Formula  Symmetry  System  Functional  Result  measured
ZrNbCN  No. 51  +0.5% biaxial strain parallel to (001)  r²SCAN  a 5.454 Å; unit cell dimension b 3.148 Å; cell length c 5.477 Å; theoretical density 7.423 g/cc; avg. NN distance r_NN 2.259 Å; min. C–1NN distance 2.260 Å  -
RuNiPtAl  F-43m  -  PBEsol  a 5.974 Å; theoretical density 11.90 g/cc; avg. NN distance r_NN 2.587 Å  -
RbDyO2  No. 166  -  PBEsol  a 3.466 Å; cell length c 19.34 Å; theoretical density 6.933 g/cc; avg. NN distance r_NN 2.450 Å  a = 3.48, c = 19.4 Å (α-NaFeO2 type)
Zn3InFeO6  No. 160  -  PBEsol  a 3.264 Å; cell length c 41.17 Å; theoretical density 6.068 g/cc; avg. NN distance r_NN 1.959 Å  -